| Compound | Symmetry | Case | observed | Theory | Remark | Result |
|---|---|---|---|---|---|---|
| Ga3Al2Sb5 | R3m | (11-20) surface, 4.3 Å film | - | GGA-PBE | - | E$_{vac}$ − E$_{VBM}$ 4.98 eV |
| ZnO | - | film with its surfaces parallel to the (10$\bar{1}$0) planes, with a thickness of about 14 Å | - | r²SCAN | - | E$_{vac}$ − E$_{VBM}$ 6.02 eV |
| Ga$_2$PAs | #156 | neutral As$_\text{i}$ center, supercell of 36 atoms | - | GGA-PBE | doubtful: the moment doesn't fit the electron count, so bands are partly filled on this k-mesh | total spin magnetic moment of the cell 0.750 μB; maximum spin magnetic moment on a single atom 0.320 μB |
| Al$_2$PAs | #160 | neutral As$_\text{i}$ center, supercell of 28 atoms | - | mBJ | doubtful | total spin magnetic moment of the cell 1 μB |
| YAlSc8N10 | Cmmm | - | - | PET-OMat-S (machine-learned potential) | - | B$_0$ 190 GPa |
| Ga2AlSbAs2 | P3m1 | (11-20) surface, 6.2 Å film | - | DFT-LDA | - | E$_{vac}$ − E$_{CBM}$ 4.96 eV |
| ZnTe | - | film with its surfaces parallel to the (10$\bar{1}$0) planes, ~11 Å thick, outermost Te replaced by S | - | GGA-PBEsol | - | E$_{vac}$ − E$_{CBM}$ 4.05 eV |
| half-Heusler NiMnSb | - | (110) face, 8.4-Å-thick slab | bulk NiMnSb (C1_b half-Heusler, F-43m): band gap 0 eV (metallic, no gap) | GGA-PBE | - | calculated band-gap energy 0.00 eV |